L12 Pt₃Ga (Pm3̄m) was studied in DFT-PBE, where its magnetization M equals 0.00 μB/atom.
LaScO₃ (Imma) was studied in DFT-r2SCAN, where its magnetization M equals 0.00 μB/atom.
RbTa₂PSe₂ (P6₃/mmc) was studied in r2SCAN+rVV10, where its magnetization M equals 0.00 μB/atom.
BaPdP (P2₁/c) was studied in DFT-r2SCAN, where its magnetization M equals 0.00 μB/atom.